{"compound": "*HCN → *CH + *N on the Ni/Si-terminated NiSi(111) facet", "method": "rev-vdW-DF2", "C-N distance in the transition state (breaking bond) [Å]": 2.26, "magnitude of the transition state's imaginary frequency (rigid slab) [cm-1]": 414, "net Bader charge on the adsorbate in the transition state [e]": -2.79, "zero-point correction to the forward barrier [eV]": -0.07}
{"compound": "CHC* + CH* formation from CHCHC* on the (210) plane of TiSi with a terminating Si layer (unit cell edges b < c < a)", "method": "rev-vdW-DF2", "remark": "this method missed its lab check", "activation barrier from the adsorbed reactant [eV]": 1.40}
{"compound": "clean beta-phase Mo₂N(001) substrate after NH₂ adsorption", "system": "coverage 0.69 per nm², intact", "method": "r2SCAN+rVV10", "remark": "the surface is metastable, as it has a lower form", "net Bader charge on the adsorbate [e]": -0.52, "work function change on adsorption [eV]": -0.15, "magnitude of the adsorbate's Hirshfeld spin moment [μB]": 0.00}
{"compound": "free pair of neutral rubidium and mercury atoms", "system": "lowest electronic state found, head-on collision, by centre-of-mass energy", "method": "scalar-relativistic LDA", "remark": "not checked against measurements", "distance of closest approach (at 1000 eV) [Å]": 0.718, "distance of closest approach (at 3000 eV) [Å]": 0.522}
{"compound": "δ-phase ZnCl₂(100)", "system": "reaction Zn* + 2 Cl* + CO(g) → Zn vacancy + ZnCl2(CO)(g) at a top Zn atom (originally bonded to 4 Cl), 1.82 nm² cell", "method": "r2SCAN+rVV10", "remark": "not checked against measurements", "overall reaction energy per atom removed [eV]": 2.36}
{"compound": "Ge dangling bond (backed by two Si and one Ge) with added H near the interface of SiO2 on relaxed Si0.25Ge0.75(001)", "system": "1.4 Å into the Si0.25Ge0.75 from interface 1", "method": "HSE06", "remark": "one site in one model", "net spin moment (charge state 0) [μB]": 0.00}
{"compound": "amorphous In-Ga-Zn oxide (In:Ga:Zn = 1:4:1)", "system": "O atom (bonded to 1 In and 2 Ga; 3.68 Å from the defect) at interstitial H (charge -1; as a hydroxyl; nearest metals Ga at 2.4 Å, Ga at 2.5 Å, In at 2.6 Å, Ga at 2.7 Å and In at 2.9 Å)", "method": "r2SCAN", "remark": "not checked against measurements; a learned potential made the glass; metals trap two of the electrons, and in HSE06 such forms are almost never as stable as charge +1; includes a lasting rearrangement of the glass; without the cell's charged background, about 0.2 eV higher per unit of positive charge; with the core hole its sign may differ", "initial-state O 1s binding-energy shift (relative to its element's mean in the defect-free film) [eV]": 0.26, "initial-state O 1s binding-energy shift (relative to the same atom without the defect) [eV]": 0.26}
{"compound": "wurtzite Al₀.₆₇Sc₀.₃₃N(0001) film sandwiched between two Al(111) electrodes under short-circuit boundary conditions", "system": "8 cation planes thick, ordered alloy with zigzag chains of the rarer cation, fcc Al strained to fit the film, abrupt single-domain model, with 1 N added for each outermost cation at its top interface, polarized toward the top interface, at the interface that the polarization points toward", "method": "r2SCAN+rVV10", "remark": "not checked against measurements; an electrode reconstructed", "distance from the film's outermost cations to the electrode's first plane [Å]": 3.05, "buckling of the electrode's first plane [Å]": 3.05, "Bader charge of the nearer half of the electrode [e/nm²]": 20.96, "mean Bader charge of the film's outermost N [e]": -2.30, "greatest height of the film's N beyond its outermost cations [Å]": 1.99}